Simulation summary

Within optB88-vdW, CuAu-type CuInS2 is found to have a calculated energy gap between occupied and unoccupied states of 0.187 eV.
Li12Nb4PO13 [P1] was studied in r2SCAN+rVV10, where its calculated energy gap between occupied and unoccupied states equals 0.000 eV.
Within r2SCAN+D3(BJ)-ATM, a P dopant on an O site (P_O) (site 1 of 4) in CsB2TaO6 [Pmn21] (1-in-24 replacement) is found to have a calculated energy gap between occupied and unoccupied states of 0.910 eV.
A neutral S-site vacancy (V_S) (next to 3 Mo) in WMo3S2Te6 [Cm] (24-site supercell) was studied in DFT (LDA), where its calculated energy gap between occupied and unoccupied states equals 0.000 eV.
A Mg dopant on an Ag site (Mg_Ag) in intermetallic BaAgBi [P4/nmm] (1-in-8 replacement) was studied in rMS-RPBEl, where its calculated energy gap between occupied and unoccupied states equals 0.000 eV.
Within PBEsol+D3(BJ), a Pb dopant on an In site (Pb_In) in indium aluminum antimonide InAl5Sb6 [P3m1] (1-in-4 replacement) (remark: doubtful: the moment doesn't fit the electron count, so bands are partly filled on this k-mesh) is found to have a calculated energy gap between occupied and unoccupied states of 0.000 eV.
A neutral Zn-site vacancy (V_Zn) in Sr2MnZnO2S2 [Cm] (32-site supercell) was studied in PBE0-1/3, where its calculated energy gap between occupied and unoccupied states equals 1.649 eV, its total magnetic moment per cell equals 0.000 μ_B and its max. atomic spin moment ms equals 4.417 μ_B.
A Mo dopant on a Si site (Mo_Si) (site 1 of 3) in 6H-SiC (doped with 4.17% molybdenum) was studied in HISS, where its calculated energy gap between occupied and unoccupied states equals 1.542 eV, its total magnetic moment per cell equals 2 μ_B and its max. atomic spin moment ms equals 1.167 μ_B.